According to r2SCAN+rVV10, a free-standing (100) film of 6 cation layers cut from α-PbO2-type (Pbcn) TiO2 (indexed on a 4.5 × 5.5 × 4.9 Å cell, with 1 HF taken up on each face per 27 Å² cell) (remark: not checked against measurements) has a mean bond length of F bound to 1 cation (at the surface) of 1.81 Å, a mean Bader charge of F bound to 1 cation (at the surface) of -0.67 e, a mean bond length of O bound to 2 cations (at the surface) of 1.82 Å, a mean Bader charge of O bound to 2 cations (at the surface) of -1.00 e, a mean bond length of O bound to 3 cations (at the surface) of 1.97 Å and a mean Bader charge of O bound to 3 cations (at the surface) of -1.17 e.